{"compound": "Br₂Ce₂Sb", "space_group": "#164", "method": "r2SCAN+rVV10", "net moment [μB/atom]": 0.00}
{"compound": "CrLiRb₂S₄", "space_group": "#70", "method": "r2SCAN+rVV10", "net moment [μB/atom]": 0.12}
{"compound": "Co₂LaSi₄Y", "space_group": "#6", "method": "r2SCAN meta-GGA", "net moment [μB/atom]": 0.16}
{"compound": "TiNiRhPt", "space_group": "Pmmm", "method": "r2SCAN meta-GGA", "net moment [μB/atom]": 0.17}
{"compound": "Ga₄Ru₅V", "space_group": "#123", "method": "r2SCAN meta-GGA", "net moment [μB/atom]": 0.00}
{"compound": "BIr₆Mn₂", "space_group": "#225", "method": "r2SCAN meta-GGA", "net moment [μB/atom]": 0.00}
{"compound": "S₈TiTl₃U₃", "space_group": "#166", "method": "r2SCAN+rVV10", "net moment [μB/atom]": 0.60}
{"compound": "Ir₆MnSc₅", "space_group": "#71", "method": "r2SCAN meta-GGA", "net moment [μB/atom]": 0.38}